Calculated properties

MgCdHgS3 (P3m1) by PET-OMAD-S (machine-learned potential) => polycrystalline shear modulus in the Voigt-Reuss-Hill approximation 15.28 GPa, E_VRH 42.12 GPa, second-order elastic constant C11 83.66 GPa, second-order elastic constant C12 48.12 GPa, second-order elastic constant C13 41.76 GPa, second-order elastic constant C33 88.08 GPa
In6P4SbAs (Cm) by GFN1-xTB (tight binding) => polycrystalline shear modulus in the Voigt-Reuss-Hill approximation 18.91 GPa, E_VRH 51.46 GPa
AuIn2 (Fm-3m) by CHGNet 0.3.0 (machine-learned potential) => polycrystalline shear modulus in the Voigt-Reuss-Hill approximation 3.03 GPa, E_VRH 8.88 GPa, second-order elastic constant C11 45.91 GPa, second-order elastic constant C12 38.34 GPa, second-order elastic constant C44 2.62 GPa, Voigt-Reuss-Hill Poisson ratio ν_VRH 0.464
Al6AsSb5 (Cm) by MACE-MPA-0 (machine-learned potential) => polycrystalline shear modulus in the Voigt-Reuss-Hill approximation 25.75 GPa, E_VRH 66.79 GPa, Voigt-Reuss-Hill Poisson ratio ν_VRH 0.297, empirically predicted hardness HV 3.888 GPa, longitudinal wave velocity of the polycrystalline aggregate 4.676 km s⁻¹, S-wave velocity of the polycrystalline material 2.513 km s⁻¹